Simulation summary

According to transition-state theory on r2SCAN+rVV10, the reaction SiH4(g) → SiH3* + H* (dissociative adsorption) at the two atoms of one dimer (bare Si and bare Si) on clean Si(001)-(2×1) surface, εxx = εyy = +1.5% (2.44 nm² simulation cell) (remark: this method missed its lab check on barriers) has a log10 of the rate coefficient in s⁻¹ for crossing the barrier out of the adsorbed state at 800 °C of 11.1 and a log10 of the rate coefficient in s⁻¹ for crossing the barrier out of the adsorbed state at 1000 °C of 11.3.

At the transition-state theory on rev-vdW-DF2//r2SCAN+rVV10 level, the reaction O-AlCl2* + OH → O-AlCl(OH)* + Cl (ligand's substitution by a radical; following O-H* + AlCl3 → O-AlCl2* + HCl; the grafted Al is bonded to one O and one OH of the surface) on α-cristobalite SiO2(101) surface with 4.9 single silanol groups/nm² (computational cell spanning 1.63 nm^2) (remark: not checked against measurements; an electron probably moves on adsorption; the products lie above the transition state; the surface has already gained unpaired spins) shows a common logarithm of the rate coefficient in s⁻¹ for reaction from the adsorbed state at T = 100 °C of 9.0, a common logarithm of the rate coefficient in s⁻¹ for reaction from the adsorbed state at T = 200 °C of 9.7, a common logarithm of the rate coefficient in s⁻¹ for reaction from the adsorbed state at T = 300 °C of 10.2 and a common logarithm of the rate coefficient in s⁻¹ for reaction from the adsorbed state at T = 400 °C of 10.5.

At the transition-state theory on r2SCAN+rVV10 level, the etch step (*Ge)SiCl3 + *Ge-Cl → *Ge-*Ge + SiCl4(g), where the two that stay were already bonded before the step (SiCl4 leaving, with a neighbour's Cl; once the site has reacted with 2 HCl) on Cl-terminated Si0.5Ge0.5(100)-(2×1) with one Cl per dimer atom (reacting Si initially has nearest neighbors Cl at 2.03, 2.03 and 2.04 Å and Ge at 2.43 Å and loses its bond to the one at 2.43 Å, 1.22 nm² cell) (remark: this method missed its lab check on barriers; includes the strain of a crowded layer; one random arrangement of the alloy) shows a common logarithm of the barrier-crossing rate coefficient in s⁻¹ at 25 °C of -6.4, a common logarithm of the barrier-crossing rate coefficient in s⁻¹ at 250 °C of 2.0 and a common logarithm of the barrier-crossing rate coefficient in s⁻¹ at 600 °C of 6.4.

According to transition-state theory on HSE06-D3(BJ)//r2SCAN+rVV10, the reaction H* + H* → H2(g) (recombinative desorption) at neighbouring atoms of two dimers in one row (Si-H and Si-H) on 2×1 H/Si(001) surface with one Sn atom dimerized with the first atom (2.36 nm² simulation cell) (remark: r2SCAN+rVV10 missed its lab check on barriers) has a lg(k/s⁻¹) at 400 °C of -3.0, a lg(k/s⁻¹) at 600 °C of 0.9, a lg(k/s⁻¹) at 800 °C of 3.4 and a lg(k/s⁻¹) at 1000 °C of 5.1.

According to transition-state theory on r2SCAN+rVV10, the reaction N-H* + Ti(OiPr)4 → N-Ti(OiPr)3* + iPrOH (first ligand exchange) on β-Si3N4(0001) surface with 6.0 NH2/nm² and 6.0 NH/nm² (1.50 nm² simulation cell) (remark: this method missed its lab check on barriers; the products lie above the transition state) has a log10 of the rate coefficient in s⁻¹ for crossing the barrier out of the adsorbed state at 100 °C of 3.8, a log10 of the rate coefficient in s⁻¹ for crossing the barrier out of the adsorbed state at 200 °C of 5.6, a log10 of the rate coefficient in s⁻¹ for crossing the barrier out of the adsorbed state at 300 °C of 6.8 and a log10 of the rate coefficient in s⁻¹ for crossing the barrier out of the adsorbed state at 400 °C of 7.7.

At the transition-state theory on HSE06-D3(BJ)//r2SCAN+rVV10 level, the ligand transfer F* + Si(CH3)4 → CH3* + SiF(CH3)3, which hands CH3 to a top Al atom (originally bonded to 5 F) on non-crystalline AlF3 (in-plane supercell area: 1.39 nm2) (remark: r2SCAN+rVV10 missed its lab check on barriers; a lower path may exist; one site of one small amorphous model) shows a log10 of the unimolecular rate constant in s⁻¹ at 150 °C, adsorbed state to transition state of -12.1, a log10 of the unimolecular rate constant in s⁻¹ at 250 °C, adsorbed state to transition state of -7.5 and a log10 of the unimolecular rate constant in s⁻¹ at 350 °C, adsorbed state to transition state of -4.4.

At the transition-state theory on HSE06-D3(BJ)//r2SCAN+rVV10 level, the reaction GaH(g) + H* → GaH2* (insertion in a surface bond) at a surface Ga atom on hydrogen-terminated GaN(0001) surface (θ_H = 0.75 ML, cell area 1.05 nm²) (remark: not checked against measurements) shows a log10 of the rate coefficient in s⁻¹ for crossing the barrier out of the adsorbed state at 700 °C of 4.2, a log10 of the rate coefficient in s⁻¹ for crossing the barrier out of the adsorbed state at 900 °C of 5.8 and a log10 of the rate coefficient in s⁻¹ for crossing the barrier out of the adsorbed state at 1100 °C of 6.9.

According to transition-state theory on RPBE//r2SCAN+rVV10, the reaction CH3* + H* → CH4(g) (recombinative desorption) at two bonded surface atoms (Si-CH3 and C-H) on otherwise H-covered 4H-SiC(11-20) (1.07 nm² cell) (remark: r2SCAN+rVV10 missed its lab check on barriers) has a lg(k/s⁻¹) at 1100 °C of 1.9, a lg(k/s⁻¹) at 1350 °C of 3.7 and a lg(k/s⁻¹) at 1600 °C of 5.1.